compound; symmetry; system; method; isomer shift against Ir metal (Ir) [mm/s]
cubic La5Ir3Ga2; I213; Mössbauer hyperfine parameters of 193Ir; r2SCAN meta-GGA; 1.92
triclinic IrNb4Se10; P-1; Mössbauer hyperfine parameters of 193Ir; r2SCAN+rVV10; -1.15
IrIBr6; C2/m; 193Ir Mössbauer spectrum; r2SCAN+rVV10; -1.17
monoclinic Y2Ir2Zn; C2/c; Mössbauer hyperfine parameters of 193Ir; r2SCAN meta-GGA; 1.68
tetragonal LaRh4Ir2; I4/mmm; Mössbauer hyperfine parameters of 193Ir; r2SCAN meta-GGA; 0.93
orthorhombic LaRu2IrB2; Cmmm; Mössbauer hyperfine parameters of 193Ir; r2SCAN meta-GGA; 0.15
orthorhombic Sc3NiIr; Pmmn; Mössbauer hyperfine parameters of 193Ir; r2SCAN meta-GGA; 2.21
tetragonal Ti12IrIn3; P4/mmm; Mössbauer hyperfine parameters of 193Ir; r2SCAN meta-GGA; 2.02